Calculated properties

DFT (PBE) run on WTiC in Pna21, +1.5% biaxial strain in the (001) plane, other dimensions held finished: theoretical band gap = 0.00 eV
DFT (PBEsol) run on CdHgZnS3 in P3m1 finished: theoretical band gap = 0.45 eV